Computed values

With PBEsol, we obtain for Sc substituting for Lu in half-Heusler LuNiSb (F-43m) (1 in 8) a ΔE_sub of -0.09 eV. With LDA, we obtain for an Al-for-Pb substitution (Al_Pb) (site 1 of 5) in Pb5S3SeTe (R3m) (1/20 substitution) (remark: doubtful: it includes the strain energy of another functional's geometry) a ΔE_sub of -0.25 eV. Calculations on a Mg-for-Cu substitution (Mg_Cu) in delafossite YCuO2 (R-3m) (1/7 substitution) with PET-OMat-S (machine-learned potential) yield a ΔE_sub of -1.51 eV. With LDA, we obtain for a Sn-for-Si substitution (Sn_Si) (next to 1 Co and 3 Ni) in CoNi3Si8 (Pmmm) (1/16 substitution) (remark: doubtful: it includes the strain energy of another functional's geometry) a ΔE_sub of 1.60 eV. Calculations on Ba substituting for Ca in CaHF (F-43m) (1 in 8) with LDA (remark: doubtful: it includes the strain energy of another functional's geometry) yield a ΔE_sub of 1.04 eV. Calculations on P substituting for C in Si4GeC3 (P-43m) (1 in 12) with rSCAN (remark: doubtful: it includes the strain energy of another functional's geometry) yield a ΔE_sub of -0.69 eV. With revTPSS, we obtain for a S-for-Se substitution (S_Se) (site 1 of 3) in PbPSe3 (P2_1/c) (1/24 substitution) (remark: doubtful: it includes the strain energy of another functional's geometry) a ΔE_sub of -0.13 eV. Calculations on an Ag-for-Cd substitution (Ag_Cd) in CaCdGeP2 (P6_3mc) (1/6 substitution) with PBEsol yield a ΔE_sub of 0.62 eV. With PET-OMat-S (machine-learned potential), we obtain for a Ni-for-Mn substitution (Ni_Mn) in manganese antimonide (P6_3/mmc) (1/16 substitution) a ΔE_sub of -0.26 eV. With PBEsol, we obtain for a Ti-for-Mo substitution (Ti_Mo) in tetragonal molybdenum digermanide (+1% biaxial strain in the (001) plane, 1/9 doping) a ΔE_sub of -0.51 eV. With SevenNet-0+D3(BJ) (machine-learned potential), we obtain for a Si-for-N substitution (Si_N) in gallium nitride (1/18 substitution) a ΔE_sub of 6.71 eV. Calculations on a Sb-for-Nb substitution (Sb_Nb) in HfNbS4 (P-3m1) (1/4 substitution) with r2SCAN+rVV10 yield a ΔE_sub of 2.65 eV. Calculations on an As-for-Ge substitution (As_Ge) in GeSi5 (P-1) (1/4 substitution) with PBEsol (remark: doubtful: it includes the strain energy of another functional's geometry) yield a ΔE_sub of 0.28 eV. Calculations on a vanadium-for-Zr substitution in HfZr3C4 (Pm-3m) (1/12 substitution) with PBE (remark: doubtful: it includes the strain energy of another functional's geometry) yield a ΔE_sub of 1.82 eV. With PBE+D3(BJ), we obtain for an As-for-Se substitution (As_Se) in β-indium monoselenide (1/16 substitution) a ΔE_sub of 1.56 eV. Calculations on a Pb-for-Pt substitution (Pb_Pt) in CaF2-type PtGa2 (1/8 substitution) with r2SCAN (remark: doubtful) yield a ΔE_sub of 2.45 eV. Calculations on a Ti-for-Nb substitution (Ti_Nb) in VTaNbC3 (P3m1) (1/4 substitution) with rVV10 (remark: doubtful: it includes the strain energy of another functional's geometry) yield a ΔE_sub of -1.17 eV. With PBEsol, we obtain for a Ga-for-Ge substitution (Ga_Ge) in Sn2GeSiO8 (Cmmm) (1/4 substitution) a ΔE_sub of 0.94 eV. With PET-MAD-S 1.6 (machine-learned potential), we obtain for Ge substituting for In in alpha′-Ag3In (Pm-3m) (1 in 8) a ΔE_sub of 0.76 eV. With PBE+D3, we obtain for Ag substituting for Cd in α-CdSO4 (Pmn21) (1 in 4) (remark: doubtful: it includes the strain energy of another functional's geometry) a ΔE_sub of 2.85 eV. With SevenNet-0+D3(BJ) (machine-learned potential), we obtain for a H-for-O substitution (H_O) (next to 2 Ta) in TaNbO5 (Pm) (1/20 substitution) a ΔE_sub of 3.60 eV. Calculations on a P-for-S substitution (P_S) (site 2 of 2) in Pb4S3Se (R-3m) (1/12 substitution) with MACE-MPA-0 (machine-learned potential) yield a ΔE_sub of 1.59 eV. With PET-OMat-S (machine-learned potential), we obtain for As substituting for Se in NbMoS2Se2 (P-6m2) (1 in 8) (remark: doubtful: it includes the strain energy of another functional's geometry) a ΔE_sub of 1.52 eV. With PET-OMAD-S+D3(BJ) (machine-learned potential), we obtain for Ta substituting for Mo in SnMoS4 (P-6m2) (1 in 4) a ΔE_sub of -1.09 eV.